SiGeBi2Se6 (P31m)
functional: PET-OMat-S+D3(BJ) (machine-learned potential)
Hill shear modulus: 12.48 GPa
Young's modulus (Voigt–Reuss–Hill average): 32.15 GPa
highest Γ-point phonon frequency of the simulation cell: 432.7 cm^-1
alloy formation enthalpy from the P-31m parent compounds SiBiSe3 and GeBiSe3: 0.264 meV atom⁻¹
Poisson's ratio νH in the Hill approximation: 0.288